DFT results

Within DFT-HSE06, the neutral v_{O} defect in Sn2Sr6O in #14 (36-atom supercell) (remark: doubtful: the k-mesh, or the interpolation on it, may be too coarse) is found to have a total spin magnetic moment of the cell of 2 μB and a maximum spin magnetic moment on a single atom of 0.045 μB. Within OFR2, Cu5Co3Ru2 in #187 is found to have a DOS within ~0.4 eV of EF of 0.777 states/eV per atom, a near-EF spin polarization of -11.48 % and a maximum spin magnetic moment on a single atom of 1.531 μB. Within rVV10, a freestanding sheet of Pt3V2S3Se7 in #8 (2-layer-thick film) is found to have a cleavage energy Ecl of 0.49 J m⁻². Within DFT-r2SCAN, the neutral v_{Hg} defect in SnHgK2Se4 in #121 (32-atom supercell) is found to have a mean outward displacement of first-shell atoms from the defect site of -0.035 Å and a largest atomic shift in the host crystal of 0.099 Å.